Calculated properties

Within r2SCAN, TaZnAl2 [I-4m2] is found to have an energy of formation of -0.2 eV per atom.
Within PBEsol, the Sr-Mg-Cu compound SrMgCu₂ [R3m, #160] is found to have a resistivity times mean free path, ρλ (in the basal plane) of 12.31 10⁻¹⁶ Ω m², a Poisson's ratio (Hill average) of 0.300, a longitudinal speed of sound in a polycrystal of 3.821 km/s, a transverse speed of sound in a polycrystal of 2.041 km/s and an elastic Debye temperature of 239.7 K.
Within PBEsol, the cesium bromide CsBr₂ [C2/m, #12] (remark: without LO-TO splitting) is found to have a top optical phonon of 222 cm⁻¹.
the calcium ruthenium phosphide CaRu₂P₂ [I4/mmm, #139] (on the lattice of YbRu2P2) was studied in r2SCAN, where its density of states within about 0.2 eV of the Fermi level equals 0.260 states/eV per atom.
Within r2SCAN, the indium gallium aluminum nitride InGaAl₂N₄ [Cm, #8] (remark: without LO-TO splitting) is found to have a top optical phonon of 730 cm⁻¹.
Within LDA, the Sr-Pt-Zn compound Sr₂PtZn [Amm2, #38] is found to have a theoretical band gap of 0.0 eV.
Within PET-OMat-S (machine-learned potential), InAl2P2Sb [I-4m2] is found to have a lowest optical phonon at the zone centre (negative if imaginary) of 67.95 cm⁻¹, a mean lattice thermal conductivity at 300 K of 23.16 W/(m K), a lattice thermal conductivity across the c axis at 300 K of 26.83 W/(m K) and a mean lattice thermal conductivity at 300 K with a single isotope of each element of 23.42 W/(m K).
Within r2SCAN, V2Ru3 [I4/mmm] is found to have an energy of formation of -0.2 eV per atom.
Within r2SCAN, the Hf-Ta compound HfTa₂ [P-6m2, #187] is found to have a theoretical band gap of 0.0 eV.
Cs₆OSe₂ [P-3m1, #164] was studied in r²SCAN+D3(BJ), where its theoretical smallest direct gap equals 2.466 eV.
the tin titanium sulfide Sn₂TiS₆ [C2/m, #12] was studied in rev-vdW-DF2, where its energy of formation equals -0.8 eV per atom.
Within HSE06, Ag₂GeO₆Te [R3, #146] (on the lattice of Ag2SiTeO6) is found to have a lowest optical phonon at the zone centre (negative if imaginary) of 78.78 cm⁻¹.
Within r2SCAN, D019 InTi₃ is found to have a resistivity from phonons at 300 K (in the basal plane) of 97.87 μΩ cm, a resistivity from phonons at 300 K (along c) of 42.33 μΩ cm, an electron-phonon coupling constant λ of 0.298 and an electrons' mean free path at 300 K of 4.306 nm.
As₂Ga₃InP₂ [Amm2, #38] was studied in HSE06, where its theoretical band gap equals 1.3 eV.
Al4SiC4 [P63mc] (-1.5% biaxial strain in the (0001) plane) was studied in PBEsol (remark: without LO-TO splitting), where its top optical phonon equals 885 cm⁻¹.
the Nb-Cu-Al compound NbCu₂Al₃ [P4/mmm, #123] was studied in r2SCAN, where its density of states within about 0.2 eV of the Fermi level equals 0.350 states/eV per atom, its Drude plasma energy (mean over directions) equals 5.006 eV, its Drude plasma energy (in the basal plane) equals 5.144 eV, its Drude plasma energy (along c) equals 4.719 eV, its resistivity times mean free path, ρλ (mean over directions) equals 13.05 10⁻¹⁶ Ω m² and its resistivity times mean free path, ρλ (in the basal plane) equals 12.13 10⁻¹⁶ Ω m².